First-principles data

ordered GaP<sub>0.5</sub>As<sub>0.5</sub>, (010)-oriented slab, about 14 Å thick ({11-20} on the underlying hexagonal axes); DFT-HSE06; calculated E<sub>g</sub> (direct) 1.390 eV
monoclinic As1 B4 P2 Sb1(0 1 0) surface in No. 8, 8.4 Å film; DFT-HSE06; calculated E<sub>g</sub> (direct) 1.306 eV